DFT results

Compound & Space group & Method & Formation energy [eV/atom] \\
\hline
Hf$_{2}$Zn$_{2}$In & Cmmm & r2SCAN & -0.29 \\
NbW$_{2}$MoB$_{4}$ & Amm2 & r2SCAN & -0.54 \\
Rb3MoF7 & Cm & r2SCAN+U & -2.98 \\
V$_{9}$Au$_{2}$Al & Pmmm & r2SCAN & -0.15 \\
CoRhPd2As2 & P-4m2 & r2SCAN & -0.36 \\
K$_{3}$SrCe$_{2}$O$_{6}$ & C2/m & r2SCAN+U & -2.87 \\
NaGaNb(PO$_{4}$)$_{3}$ & R3c & r2SCAN & -2.50 \\
FePt5P & P4/mmm & r2SCAN & -0.40 \\
Sc$_{5}$CoGa$_{2}$ & Pbam & r2SCAN & -0.45 \\
SrLa$_{8}$Ir$_{5}$ & C2/m & r2SCAN & -0.67 \\
C12H14AgN7O3 & C2/c & r2SCAN+rVV10 & -0.06 \\
Ca$_{2}$CmO$_{4}$ & Pbam & r2SCAN & -3.12 \\
ErPtSi & Pnma & r2SCAN & -1.31 \\
CaRh$_{4}$P$_{2}$ & P4$_{2}$/mnm & r2SCAN & -0.87 \\
C$_{18}$H$_{14}$CuN$_{8}$ & P$\bar{1}$ & r2SCAN+rVV10 & 0.12 \\
La$_{2}$Zn$_{3}$Ga & Fmmm & r2SCAN & -0.49 \\